Crystal; Case; Method; Remark; Result
O adatom on Mo(321) precovered with 16.2 Si atoms per nm²; 1.11 nm² surface supercell; r2SCAN+rVV10//rev-vdW-DF2; the same calculation in rev-vdW-DF2 missed its lab check on clean surfaces; "formation energy relative to H₂O(g) and H₂(g) -1.16 eV; ΔΔE_ads vs. clean surface (positive = weaker binding) 0.79 eV"
O* on Ru(0001) with 7.5 pre-adsorbed O* per nm²; 1.59 nm² surface supercell; rev-vdW-DF2; this method missed its lab check on clean surfaces; formation energy relative to H₂O(g) and H₂(g) 0.10 eV
cyclo-CH₂CH₂CHCHCH/TiN(100) (N/Ti termination); -; optB88-vdW//rev-vdW-DF2; the same calculation in rev-vdW-DF2 missed its lab check; formation energy relative to CH₄(g) and H₂(g) 4.49 eV
adsorbed CHNH₂ on Al-terminated θ-CuAl₂(001); -; RPBE//rev-vdW-DF2; the same calculation in rev-vdW-DF2 missed its lab check; reaction energy to form it from the gases CH₄, NH₃ and H₂ 0.99 eV
CCCHCHCC adsorbed on Si/Ti-terminated C54-TiSi2(131) (axes a < b < c); -; RPBE//rev-vdW-DF2; the same calculation in rev-vdW-DF2 missed its lab check; formation energy relative to CH₄(g) and H₂(g) 9.04 eV
CH₃CH* on Co/Si-terminated CoSi₂(110); -; optB88-vdW//rev-vdW-DF2; the same calculation in rev-vdW-DF2 missed its lab check; formation energy relative to CH₄(g) and H₂(g) 0.93 eV
Al(CH3)F adsorbed on Rh(111); -; r2SCAN+rVV10//rev-vdW-DF2; "the same calculation in rev-vdW-DF2 missed its lab check; some starts fell apart, so it may be short-lived; the slab's lower magnetic state isn't used"; formation energy relative to Al(s), CH₄(g), HF(g) and H₂(g) -2.82 eV
CH₃N(CH₃)CH₂CHN(CH₂)CH₃* on Al/Co-terminated CoAl(110); -; RPBE//rev-vdW-DF2; the same calculation in rev-vdW-DF2 missed its lab check; reaction energy to form it from the gases CH₄, NH₃ and H₂ 7.97 eV